Simulation summary

[r2SCAN meta-GGA] Ti₃CrCo₆Si₂ (011̄2) (space group P3m1): surface energy = 2.50 J/m²
[r2SCAN meta-GGA] KSrNbVO₆ (012) (space group Fddd): surface energy = 0.95 J/m²
[r2SCAN meta-GGA] SiO₂ (411) (space group I4̄3m): surface energy = 1.35 J/m²; vs lab value: SiO2 (phase not stated): mean surface energy = 0.287 J/m²
[r2SCAN meta-GGA] Ni3CuAl4 (space group P4/mmm), (001) surface, no spin: surface energy = 1.82 J/m²